Simulation summary

LaMnZn<sub>2</sub> [P4/mmm] was studied in PBEsol, where its magnetic moment equals 0.80 μB per atom.